First-principles data

[r2SCAN] amorphous InGaZnO4 of low density (5.24 g/cm³), In atom (neighbours O at 2.04, 2.09, 2.16, 2.21, 2.38 and 2.43 Å; nearest metal Ga at 3.07 Å), defect-free, quenched sample 7 (remark: not checked against measurements; a learned potential made the glass): initial-state In 1s binding-energy shift (relative to its element's mean in the defect-free film) = -0.15 eV